## clean RuAl(110) slab, surface Ru atom (bonded to 6 Al and 4 Ru, and to Ti and I of the adsorbate; 0.1 Å above the adsorbate-free surface's top heavy atom; one of 2 alike) beside reacted TiI4 (split into I3Ti (on Al and Ru) and I (on Al and Ru)), surface coverage 1.00 nm⁻²
r²SCAN+rVV10 results
remark: other products may be lower
smallest bond length d(Ru–Al): 2.57 Å
length of the longest ruthenium–aluminum bond: 2.67 Å
shortest Ru–Ru bond: 2.78 Å
d_max(Ru–Ru): 3.05 Å
Ru(surface)-Ti(adsorbate) bond distance: 2.37 Å
Ru(surface)-I(adsorbate) bond distance: 2.81 Å